DFT results

We ran PBEsol ΔSCF on r2SCAN+rVV10 geometries on a surface Co atom (bonded to H and 9 Co; level with the adsorbate-free surface's top heavy atom; one of 2 alike) beside reacted SiHCl3 (split into Cl2Si (on Co), H (on Co) and Cl (on Co)) on clean Co(0001) surface (adsorption density 1.19 nm⁻²) (remark: its lab check passed, but had no case like this; its calibration, in a metal, may not carry over; other products may be lower; about the mean of a spin-split line) and found that its Co 2p3/2 BE (vs. E$_{F}$, one-point calibration to experiment) is 778.18 eV. When the gas-phase reaction Co(acac)2 → Co(acac)(CH3) + CH3C(O)CHCO (acac: acetylacetonate) is calculated with r2SCAN+rVV10//PBE0-D3(BJ) (remark: the same calculation in ωB97M-V missed its lab check on main-group barriers; the saddle lies below the separated products; a bond opens before this saddle, over an unknown barrier), the activation enthalpy at 298 K (one step) is 227.3 kJ/mol.